At the PBE+D3 level, CdBe3S3Se in R3m shows a hole conductivity effective mass (directional harmonic mean) of 0.473 m0.
At the PBE level, Li2TaNbO6 in R-3 shows a hole conductivity effective mass (directional harmonic mean) of 1.758 m0.
According to mBJ, chalcopyrite ZnGeP2 (under biaxial strain of -3% in the (001) plane) has a hole conductivity effective mass (directional harmonic mean) of 0.278 m0. Experimentally, unstrained ZnGeP2 (I-42d) has a hole mass of 0.5 m_e (260 to 430 K, transport).
At the PBEsol level, Zn2MgSe3 in P3m1 shows a hole conductivity effective mass (directional harmonic mean) of 0.282 m0, a Voigt–Reuss–Hill shear modulus of 22.28 GPa, a Hill Young's modulus EH of 59.27 GPa, an elastic stiffness coefficient c11 of 94.53 GPa and an elastic stiffness coefficient c12 of 42.13 GPa.